Simulation summary

According to r2SCAN, ScZr6Rh2 (C2/m) has an elastic constant (C44) of 42.5 GPa, an elastic constant (C55) of 45.5 GPa, an elastic constant (C66) of 51.9 GPa, an elastic constant (C15) of -5.4 GPa, an elastic constant (C25) of -8.3 GPa and an elastic constant (C35) of 7.7 GPa.
At the r2SCAN level, Ca8PdPt5 (I-4) shows a mean Bader basin volume (Ca) of 14.0 Å³, a mean Bader basin volume (Pd) of 35.3 Å³ and a mean Bader basin volume (Pt) of 37.2 Å³.